DFT results

Zn2SnO4 (P4122) with Si on 3.12% of the Zn sites (7.7×10²⁰ cm⁻³), periodic array of neutral dopants, site beside 4 O, at the undoped r2SCAN lattice, site symmetry 2, no spin-orbit coupling | TASK on r2SCAN geometries (remark: the same calculation in HSE06 missed its lab check; another form is close in energy, and other methods may prefer it) | c-axis electron conductivity mass of the pristine host under equivalent rigid-band n-type doping: 0.482 m_e | optical effective mass normal to c of the undoped host at the same electron density in the rigid-band approximation: 0.489 m_e
InAlP2:Be (P-4m2, [Be] = 6.8×10²⁰ cm⁻³, 6.25% of Al sites), non-SOC calculation, ordered alloy host at its undoped r2SCAN lattice constants, periodic neutral impurity array | TASK on r2SCAN geometries (remark: the same calculation in HSE06 missed its lab check) | rigid-band optical effective mass of the undoped host along the c axis at the same hole density: 0.723 m_e | conductivity effective mass perpendicular to c for the undoped host with rigid bands at the same hole concentration: 0.613 m_e